Calculated properties

* Pt(001)/P4mm-PbTiO3(001)/Pt(001) junction in short circuit, 17 cation planes thick, ending in PbO, fcc Pt strained to fit the film, abrupt single-domain model, with Sr in place of all the outermost cations at its top interface, polarized toward the top interface, at the interface that the polarization points away from: r²SCAN+rVV10 (remark: not checked against measurements) areal density of contacts from the film's O to the electrode's Pt 6.6 per nm², shortest length of contacts from the film's O to the electrode's Pt 2.03 Å, mean length of contacts from the film's O to the electrode's Pt 2.03 Å, areal density of contacts from the film's Pb to the electrode's Pt 6.6 per nm², shortest length of contacts from the film's Pb to the electrode's Pt 2.73 Å, mean length of contacts from the film's Pb to the electrode's Pt 2.73 Å
* short-circuited Pt(111)/ZrO2(001)/Pt(111) capacitor with a polar Pca2_1 film, 8 cation planes thick, fcc Pt strained to fit the film, abrupt single-domain model, polarization counted from cubic fluorite, at the interface that the polarization points toward: r²SCAN+rVV10 (remark: not checked against measurements; the electrode is strained by up to 5.3%; an electrode reconstructed) areal density of contacts from the film's O to the electrode's Pt 7.5 per nm², shortest length of contacts from the film's O to the electrode's Pt 2.17 Å, mean length of contacts from the film's O to the electrode's Pt 2.18 Å, areal density of contacts from the film's Zr to the electrode's Pt 30.0 per nm², shortest length of contacts from the film's Zr to the electrode's Pt 2.93 Å, mean length of contacts from the film's Zr to the electrode's Pt 3.02 Å